Task: estimate the r2SCAN + spin-orbit coupling result for C11H11N3O7 (P-1, no. 2).
Answer: valence spin splitting 0.00 meV, valence spin splitting coefficient α 0.00 eV Å, conduction spin splitting 0.00 meV and conduction spin splitting coefficient α 0.00 eV Å